Calculated properties

tetragonal Au$_4$MnSe$_4$ in I$\bar{4}$2m, using the Au$_4$MnTe$_4$ cell parameters; PBEsol+DMFT; largest lasting moment of a d shell in the paramagnet: 4.181 μB; largest instantaneous moment of a d shell: 4.257 μB
Mg2C in Fm-3m, -0.75% biaxial strain in the (001) plane; TASK (remark: doubtful); mean electron mass: 0.25 m_e
rhombohedral C$_3$Sn$_2$Zr$_5$ in R$\bar{3}$m; hybrid DFT (HSE06); theoretical band gap: 0.00 eV
tetragonal AlO$_8$Ta$_2$V in I$\bar{4}$; DFT-PBEsol (remark: doubtful); hole mass (harmonic mean over directions): 2.264 m_e
MoWIr2Co4 in Amm2; DFT-PBEsol; net moment: 0.16 μB/atom
triclinic Cd$_4$HgTe$_6$Zn in P1; Stillinger-Weber (force field); volume: 32.9 Å³/atom
tetragonal ordered TiIn$_{0.5}$Al$_{0.5}$ in P4/mmm, (100) biaxial strain, ε = -0.8%; DFT (r2SCAN); theoretical band gap: 0.00 eV
monoclinic As$_2$BIn in Cm; DFT (r2SCAN); density of states within about 0.4 eV of the Fermi level: 0.089 states/eV per atom
cubic CuH$_6$SrTi in F$\bar{4}$3m; DFT-PBEsol; lattice constant a: 7.405 Å; density: 3.354 g/cm³; mean distance to the nearest neighbour: 1.900 Å
tetragonal AlCaPt$_2$Sn in P4/nmm; DFT (r2SCAN); volume: 20.3 Å³/atom
hexagonal Al$_6$Ge$_2$Mn in P$\bar{6}$2m; DFT-PBEsol (remark: without LO-TO splitting); top optical phonon: 327 cm-1
orthorhombic FeGe$_2$Y in Cmcm; DFT (r2SCAN); energy of formation: -0.37 eV/atom